Computed values

crystal, system, theory, remark, "pre-modification mean ICOHP of the back bonds to O that survive, at surface Al that becomes bonded to 2 added F [eV]", "mean ICOHP of the intact Al–O back bonds after modification, for surface Al bonded to 2 added F [eV]"
initially bare (1-102) surface of α-Al2O3 after O → 2 F exchange at 6.6 O sites per nm², 1.22 nm² cell, r²SCAN+rVV10, "a rebuilt layer, which a real surface needn't reach; from a provisional projection", -4.66, -4.58